Calculations on the reaction MoCl4* + H2 → MoHCl3* + HCl on amorphous Si3N4 surface with 4.3 NH2 and 4.3 NH groups per nm² after MoCl5 reacts with N-H* to form N-MoCl4* and release HCl (1.16 nm² cell) with optB88-vdW//r2SCAN+rVV10 (remark: not checked against measurements; its edge-sharing tetrahedra may be unusually reactive; one patch of a glass that a learned potential made; the precursor's own reaction is doubtful; the slab has a lower form) yield a surface reaction barrier starting from the adsorbed state of 0.97 eV, a transition-state energy relative to the separated reactants of 0.86 eV, an E(separated products) − E(separated reactants) of 1.07 eV and a ΔE, separated reactants → separated products, annealed surface of 0.82 eV. Calculations on the aqueous cleavage of the Ge-Ge bond of GeH2(GeH3)-GeH3 (a cluster model of germanium) by acid hydrolysis with H3O⁺ (3 further explicit waters, etchant at 1 mol/L, direct path with no adduct) with ωB97M-V/C-PCM//B3LYP-D4 (remark: this method missed its lab check) yield a complexation free energy at 25 °C (reactant complex minus separated reactants) of 59.1 kJ/mol, a Gibbs free energy of the transition state (Ge–O formation, Ge–Ge cleavage and 2 H transfers) relative to the separated reactants at 25 °C of 205.5 kJ/mol and a Gibbs energy ΔG of the post-reactive complex relative to the reactants at infinite separation (25 °C) of 67.9 kJ/mol. Calculations on the band of the scissor of CH2 bonded to C and N (mixed with the antisymmetric deformation of CH3 bonded to C; 2 modes per cell) at the reacting site after the step Si-H* + Hf(NEtMe)4 → Si-Hf(NEtMe)3* + HNEtMe on H-passivated Si(111) surface with one H bonded to each top-layer Si (1.2 nm² cell) with r2SCAN+rVV10 (remark: the product may have lower forms) yield an intensity-weighted band center in the harmonic approximation of 1491 cm-1. With r2SCAN with spin–orbit coupling, we obtain for hexagonal ZrRuP (r2SCAN structure) a ρ₀λ product along a (constant mean free path approximation) of 33.7 ×10⁻¹⁶ Ω m², a resistivity–mean free path product for transport along c, constant-λ approximation of 7.95 ×10⁻¹⁶ Ω m² and a resistivity scaling figure of merit ρλ (constant-λ approximation, from orientation-averaged σ) of 16.2 ×10⁻¹⁶ Ω m². Calculations on the third transition state in the aqueous cleavage of the Si-O bond of Si(NH2)3-OSiH3 (a cluster model of silicon oxynitride) by water (3 further explicit waters, in pure water, associative path; at this point: H transfer) with B3LYP-D4/C-PCM yield a r(Si–O_leaving) of 1.666 Å and an absolute value of the imaginary frequency of 1002 cm-1. With HSE06 (partly with r2SCAN force constants) + T-matrix and Boltzmann transport, we obtain for a Te-for-C substitution in 3C-SiC (F-43m, No. 216) (charge +1, 1 unpaired electron, no free-carrier scattering, 1e20 defects/cm³) (remark: the same calculation in r2SCAN missed its lab check on dopants that give free carriers; the defect's scattering is probably a little low; leaves out scattering by the defect's spin or reorientation; may not be converged in the phonon mesh) a lattice thermal conductivity κL at 200 K of 227 W/m-K, a lattice thermal conductivity κL at 400 K of 152 W/m-K and a lattice thermal conductivity κL at 600 K of 115 W/m-K. With r2SCAN+rVV10, we obtain for a neutral As atom on Si's site in H-terminated Si(001)-(2×1) under +1.5% biaxial strain (2.44 nm² cell) a d_avg of the As–host bonds with As in atomic layer 6 of 2.44 Å, a mean length of the As atom's bonds to the host (in the ninth atomic layer) of 2.44 Å and a mean length of the As atom's bonds to the host (in the top atomic layer, without that site's H) of 2.44 Å. Calculations on a single Rh atom inserted into an amorphous SiN:H network with 20 at.% H (charge +1, mean over cells) with PBEsol on r2SCAN geometries (remark: not checked against measurements; the glass is a bond-switching model; a lower path may be missing; a saddle is unconfirmed) yield an overall barrier to travel 10 Å from the most stable position of 3.13 eV. With PBEsol + Boltzmann transport with a constant mean free path, we obtain for Ni3AuSi6 (R-3m) (r2SCAN structure) (remark: the same calculation in r2SCAN missed its lab check; so anisotropic that a polycrystal's value can lie far from the mean) an apparent Hall density at T = 295 K based on the magnitude of the average RH of 4.47 ×10²² cm⁻³ and a μH/λ at 295 K (mean free path λ in nm) of 0.810 cm²/(V s). Calculations on CH3NC(CH3)NCH2* on Al-terminated RuAl(100) with rev-vdW-DF2 (remark: this method missed its lab check on binding energies) yield a harmonic Gibbs free energy of adsorption at 10 Pa and 200 °C of -1.88 eV, a harmonic Gibbs free energy of adsorption at 10 Pa and 300 °C of -1.56 eV and a harmonic Gibbs free energy of adsorption at 10 Pa and 400 °C of -1.25 eV. With PBEsol, we obtain for Nd-substituted polar orthorhombic HfO2 with Nd on 6.25% of cation sites and 1.56% of the O sites vacant to compensate it (stress-free, one quasi-random Hf30Nd2O63 cell, uniform polarization reversal with oxygen crossing the cation planes, through Pbcm) (remark: not checked against measurements) an energy barrier to polarisation reversal, ΔEb of 154.9 meV per formula unit, an energy difference between the reversed and initial states at fixed dopant positions of 4.4 meV per formula unit and a spontaneous polarization Ps (half the switched charge along c) of 66.7 μC cm⁻². Calculations on substitutional Si_(1−x)Tl_x (Fd-3m, x = 3.12%, [Tl] = 1.5×10²¹ cm⁻³) (periodic array of neutral dopants, at the undoped r2SCAN lattice, no spin-orbit coupling) with LAK on r2SCAN geometries (remark: not checked against measurements) yield a M_rms·V_cell for dopant scattering of holes (q = 0.82 Å⁻¹, states 0.32 eV from Ev) of 190 eV Å³.